Simulation summary

A sodium dopant on a gallium site in hexagonal GaN (charge 0, spin 1, about Cs symmetry, nucleus: Ga with 4 N at 1.93 to 1.94 Å, 1.94 Å from the atom with the most spin, mean of 2 alike, the higher in isotropic coupling's size of 2 such) was studied in r2SCAN on HSE06 geometries, where its nuclear quadrupole coupling constant (NQCC) of gallium-69 equals 12.4 MHz and its spin-up minus spin-down electron count in the atom's Voronoi cell equals -0.007 electrons. A lithium dopant on a zinc site complexed with a nitrogen dopant on an oxygen site in InGaZnO4 (P2/m) (Ga and Zn ordered in rows, charge +3, spin 1/2, on the O site with 2 Ga and 2 Zn at a mean 1.99 Å, about C1 symmetry, nucleus: Ga with 5 O at 1.84 to 2.11 Å, 2.67 Å from the atom with the most spin) was studied in PBEsol on HSE06 geometries, where its nuclear quadrupole coupling constant (NQCC) of gallium-69 equals 27.8 MHz and its spin-up minus spin-down electron count in the atom's Voronoi cell equals 0.010 electrons. A fluorine dopant on an oxygen site complexed with a nitrogen dopant on an oxygen site in beta-Ga2O3 (C2/m) (charge +1, spin 1/2, on the O site with 3 Ga at a mean 1.91 Å and the O site with 3 Ga at a mean 1.87 Å, about C1 symmetry, nucleus: Ga with 3 O at 1.83 to 1.86 Å and 1 N at 1.90 Å, 1.9 Å from the atom with the most spin) was studied in PBEsol on HSE06 geometries, where its nuclear quadrupole coupling constant (NQCC) of gallium-69 equals 14.0 MHz and its spin-up minus spin-down electron count in the atom's Voronoi cell equals 0.000 electrons.